Simulation summary

According to r2SCAN+rVV10, O$_2$ adsorbate on an InP(100)-(2×2) slab ending in P dimers that each hold one H atom (coverage 0.72 per nm², intact) (remark: a bond of the surface opens) has a net Bader charge on the adsorbate of -1.54 e, a vacuum level shift on adsorption of 0.00 eV and a magnitude of the adsorbate's Hirshfeld spin moment of 0.00 μB. At the r2SCAN meta-GGA level, a Ga atom (bonded to 5 O; 3.20 Å from the defect) at interstitial H (charge -1; as H on metal; nearest metals Ga at 1.6 Å, Ga at 1.7 Å, Ga at 2.7 Å, Ga at 3.1 Å and Ga at 3.1 Å) in In-Ga-O in the amorphous phase (In:Ga at. ratio 1:5) (remark: such values missed their lab check; a learned potential made the glass; usually not the lowest form at this charge) shows a quadrupole coupling C_Q of ⁷¹Ga of 15.3 MHz and a field-gradient asymmetry η of 0.65. At the rev-vdW-DF2 level, the reaction RuCl(CO)* → Ru(CO)* + Cl* on Al/Ru-terminated RuAl(110) shows a Ru-Cl distance in the transition state (breaking bond) of 3.35 Å, a magnitude of the transition state's imaginary frequency (rigid slab) of 80 cm-1, a net Bader charge on the adsorbate in the transition state of -1.32 e and a zero-point correction to the forward barrier of -0.01 eV. At the ωB97M-V/SMD//B3LYP-D4 level, Ge–Si bond oxidation by aqueous H$_2$O$_2$/HCl in the Ge(SiH$_3$)$_2$(OH)-SiH$_3$ cluster model of SiGe (3 further explicit waters, etchant at 1 mol/L, its parts already together, multistep oxidation) (remark: this method missed its lab check; the change with temperature is unreliable; ωB97M-V's barriers for Ge and SiGe are far above those from measured etch rates) shows a Gibbs energy barrier at 80 °C (largest rise from the reactants or any minimum reached first) of 92.4 kJ/mol and a log10 of the Eyring rate per bond in s⁻¹ (80 °C, 1 mol/L of preassociated etchant) of -0.8.